DFT results

RbSnCl3 (R-3), neutral Sn-on-Cl antisite, 30-atom cell, from the pure elements
functional: DFT-HSE06
remark: doubtful: it includes the strain energy of another functional's geometry
formation energy: 4.59 eV

CsHO (Pnma), (100) surface, 6.6 Å film
functional: DFT (LDA)
remark: doubtful: it includes the strain energy of another functional's geometry
surface energy: 0.24 J/m2

monoclinic MnFe3Co (Cm, monoclinic), (010) slab, 5.9 Å thick
functional: DFT-r2SCAN
remark: doubtful
surface energy: 2.37 J/m2

SrCuMnTe3 (P21/m), neutral Mn-on-Cu antisite, 24-atom cell
functional: DFT-PBEsol
density of states within about 0.4 eV of the Fermi level: 0.467 states/eV per atom
spin polarisation near the Fermi level: 55.05 %
net spin moment of the cell: 21.95 μB
largest spin moment on one atom: 4.061 μB

hexagonal TaNb4V2N7 (P-6m2, hexagonal), point defect C_N (site 2 of 4), doped with 3.57% carbon
functional: r²SCAN+rVV10
remark: doubtful
net spin moment of the cell: 0.300 μB
largest spin moment on one atom: 0.020 μB

MgPb3S2Se2 (R-3m), (10-10) surface, 3.6 Å film
functional: AM05
remark: doubtful: it includes the strain energy of another functional's geometry
surface energy: 0.46 J/m2

Ag9Cu (P4/m), (110) surface, 18.0 Å film
functional: DFT (LDA)
remark: doubtful: it includes the strain energy of another functional's geometry
surface energy: 1.65 J/m2

SrMg2Zn2In2 (R-3m), (11-20) surface, 4.6 Å film
functional: GAM
remark: doubtful: it includes the strain energy of another functional's geometry
surface energy: 0.49 J/m2

Ta4Cr3 (P6/mmm), neutral Ta vacancy (14-fold site), 28-atom cell
functional: DFT-HSE06
density of states within about 0.4 eV of the Fermi level: 0.578 states/eV per atom

monoclinic Nb2VC2 (C2/m, monoclinic), (001) slab, 22.1 Å thick
functional: DFT-PBEsol
density of states within about 0.2 eV of the Fermi level: 0.568 states/eV per atom

hexagonal CaPtSn (P-62m, hexagonal), (10-10) slab, 6.4 Å thick
functional: DFT-r2SCAN
work function: 2.68 eV

tetragonal HfZrTi2N4 (P4mm, tetragonal), (110) slab, 11.0 Å thick
functional: DFT-HSE06
density of states within about 0.2 eV of the Fermi level: 0.283 states/eV per atom

cubic Ni4AgIn (F-43m, cubic)
functional: DFT-r2SCAN
remark: not the ground state; doubtful
density of states within about 0.4 eV of the Fermi level: 0.983 states/eV per atom

triclinic LaY2Sc3O9 (P1, triclinic), point defect Ca_Y (site 1 of 2), 1/4 substitution
functional: DFT-PBEsol
remark: doubtful: it relaxed to a cell whose proportions differ from the given one's by over 8%
substitution energy: 3.54 eV

Ti3Ru4Zn (R-3m), (11-20) surface, 8.6 Å film
functional: DFT-HSE06
density of states within about 0.2 eV of the Fermi level: 0.447 states/eV per atom

orthorhombic Mg3Cd3Zn2O8 (Amm2, orthorhombic), neutral point defect Zn_Mg (site 2 of 3), 32 atoms/cell
functional: PBEsol+D3(BJ)
calculated widest gap near the Fermi level: 0.442 eV
calculated gap between filled and empty levels: 0.442 eV

cubic ScHfIrPd (F-43m, cubic), (110) slab, 6.9 Å thick
functional: MVS
density of states within about 0.2 eV of the Fermi level: 0.688 states/eV per atom

HfZr2PtTe8 (P3m1), Sb substituting for Te (site 3 of 8), 1 in 32
functional: vdW-DF-C09
density of states within about 0.4 eV of the Fermi level: 0.289 states/eV per atom

tetragonal Pt2Ni3Pd3Ge4Si4 (I4mm, tetragonal)
functional: DFT-r2SCAN
volume: 14.1 Å³/atom

monoclinic Au5Ag4In3 (Cm, monoclinic), neutral point defect V_In (next to 3 Ag, 5 Au and 4 In), 36-atom cell, chemical potentials of the pure elements
functional: DFT-PBEsol
remark: doubtful
formation energy: 0.73 eV

orthorhombic V6NiPt3 (Amm2, orthorhombic)
functional: DFT-r2SCAN
volume: 13.5 Å³/atom

tetragonal IrCoGa2 (P4/mmm, tetragonal)
functional: r²SCAN+rVV10
volume: 12.6 Å³/atom

trigonal PtAg2 (P-3m1, trigonal), (10-11) slab, 11.4 Å thick
functional: BLYP
density of states within about 0.2 eV of the Fermi level: 0.393 states/eV per atom

orthorhombic CaAgSb (Pnma, orthorhombic), (010) slab, 9.1 Å thick
functional: DFT-HSE06
electron affinity: 3.01 eV